{"compound": "DyUN2", "space_group": "R-3m", "method": "r2SCAN", "ΔEf [eV atom⁻¹]": -1.76}
{"compound": "Bi2GeS4", "space_group": "R-3m", "method": "HSE06+D3", "ΔEf [eV atom⁻¹]": -0.33}